{"compound": "Ru(CH3NC(CH2)NCH3)* → Ru* + CH3NC(CH2)NCH3* on Ru(10-11)", "method": "optB88-vdW//rev-vdW-DF2", "remark": "the same calculation in rev-vdW-DF2 missed its lab check", "barrier height from the adsorbed reactant to the transition state [eV]": 0.80}
{"compound": "elementary step 1,3-cyclohexadiene* → cyclo[CH2CHCHCHCHCH]* + H* over Mo(110)", "system": "chd: 1,3-cyclohexadiene", "method": "optB88-vdW//rev-vdW-DF2", "remark": "the same calculation in rev-vdW-DF2 missed its lab check", "barrier height from the adsorbed reactant to the transition state [eV]": 0.27, "apparent activation energy relative to the gas-phase reactant [eV]": -2.18}
{"compound": "C2H2* → 2 CH* on Si-precovered Rh(111) (15.9 Si/nm²)", "system": "A = 1.01 nm²", "method": "RPBE//rev-vdW-DF2", "barrier height from the adsorbed reactant to the transition state [eV]": 0.99, "reverse activation barrier from the separately adsorbed products [eV]": 1.48, "apparent activation energy relative to the gas-phase reactant [eV]": -0.43}